{"compound": "clean (0001) surface of ruthenium", "system": "reaction HfCl4 → HfCl3* + Cl* at a full inhibitor layer of 3-hexyne (bound by hexyne → C6H9* + ½ H2; 3.2 per nm²), supercell area of 1.57 nm²", "method": "r²SCAN+rVV10", "remark": "not checked against measurements", "final-state energy with products adsorbed, relative to reactants at infinite separation [eV]": 0.19}
{"compound": "amorphous Si3N4", "system": "reaction Si-N + H2S → Si-SH + H-N of one molecule with one Si-N bond, at one 1.78 Å bond picked for a low transition state, with the attacked Si bonded to 4 N, and the leaving N to 3 Si at angles of 116° and 125° to the bond", "method": "r²SCAN+rVV10", "remark": "this method missed its lab check on reaction energies; a learned potential made the glass; other bonds change too; the molecule splits at another bond first; the attacked bond doesn't fully break", "reaction energy ΔE referenced to the isolated molecule and the bare glass, negative if favorable [eV]": 2.46}
{"compound": "clean (110) surface of molybdenum", "system": "reaction MoCp2H2 → C10H11Mo* + H* (by C-H scission; MoCp2H2 = bis(cyclopentadienyl)dihydridomolybdenum) at a full inhibitor layer of (dimethylamino)trimethylsilane (bound by SiMe3(NMe2) → SiC5H14N* + ½ H2; 2.0 per nm²), supercell area of 1.54 nm²", "method": "rev-vdW-DF2//r²SCAN+rVV10", "remark": "not checked against measurements; the inhibitors move aside, over an unknown barrier", "final-state energy with products adsorbed, relative to reactants at infinite separation [eV]": -1.85}
{"compound": "surface reaction RhCl(CO)2_ads → Rh(CO)2_ads + Cl_ads on single-crystal Rh(111)", "method": "optB88-vdW//rev-vdW-DF2", "remark": "this method puts whole depositions too far uphill", "reaction energy at infinite separation of the adsorbed species [eV]": -0.15}
{"compound": "a-SiO2 with an OH site density of 4.1 sites/nm²", "system": "reaction O-[C8H11O2Si]* + Ru(EtCp)2 → O-Ru(EtCp)* + [C8H11O2Si]EtCp (Ru(EtCp)2 = bis(ethylcyclopentadienyl)ruthenium) at a full inhibitor layer of trimethoxy(phenyl)silane (bound by SiPh(OMe)3 + H* → SiC8H11O2* + CH4O; 2.1 per nm²), less one molecule per cell,, supercell area of 1.45 nm²", "method": "r²SCAN+rVV10", "remark": "not checked against measurements; one patch of a glass that a learned potential made; the reference layer relaxed to a lower form; the slab has a lower form", "final-state energy with products adsorbed, relative to reactants at infinite separation [eV]": 2.99, "reaction energy between isolated reactants and isolated products [eV]": 3.77}
{"compound": "surface reaction NH2_ads → NH_ads + H_ads on single-crystal Ir(211)", "method": "optB88-vdW//rev-vdW-DF2", "remark": "not checked against measurements", "reaction energy at infinite separation of the adsorbed species [eV]": 0.14}
{"compound": "the reaction CH3N* → CH2N* + H* on Co/Si-terminated CoSi(100)", "method": "r²SCAN+rVV10//rev-vdW-DF2", "remark": "not checked against measurements; the slab's lower magnetic state isn't used", "reaction energy at infinite separation of the adsorbed species [eV]": 0.34}
{"compound": "the reaction Al(N(CH3)2)3I* → Al(N(CH3)2)2I* + N(CH3)2* on Al-terminated Al3Ta(110)", "method": "r²SCAN+rVV10//rev-vdW-DF2", "remark": "this method puts whole depositions too far uphill", "reaction energy at infinite separation of the adsorbed species [eV]": -1.20}
{"compound": "the reaction MoI* + H* → Mo* + HI* on Si-terminated hexagonal MoSi2(10-11)", "method": "RPBE//rev-vdW-DF2", "remark": "this method puts whole depositions too far uphill", "reaction energy at infinite separation of the adsorbed species [eV]": 2.31}
{"compound": "clean (110) surface of tungsten", "system": "reaction MoF6 → MoF5* + F* at a full inhibitor layer of acetylacetone (enol) (bound by Hacac → C5H7O2* + ½ H2; 2.7 per nm²), less one molecule per cell,, supercell area of 1.48 nm²", "method": "rev-vdW-DF2//r²SCAN+rVV10", "remark": "not checked against measurements", "final-state energy with products adsorbed, relative to reactants at infinite separation [eV]": -4.00}
{"compound": "reaction Ti(N(CH3)2)2Cl* → Ti(N(CH3)2)2* + Cl* on Si-terminated C49-TiSi2(021) (axes a < c < b)", "method": "r²SCAN+rVV10//rev-vdW-DF2", "remark": "this method puts whole depositions too far uphill", "reaction energy at infinite separation of the adsorbed species [eV]": -0.01}
{"compound": "COH_ad → CO_ad + H_ad on PtSi (011) (Si-terminated, axes b < a < c)", "method": "rev-vdW-DF2", "remark": "not checked against measurements; the surface itself rearranges", "reaction energy at infinite separation of the adsorbed species [eV]": -1.10}